| Crystal | Case | Theory | Work function [eV] |
|---|---|---|---|
| CrB-type ZrSi | (010) surface, 9.9 Å thin film | GGA-PBE | 3.27 |
| VSi2 | slab cut parallel to the (0001) plane, thickness ≈ 8 Å | GGA-PBEsol | 4.20 |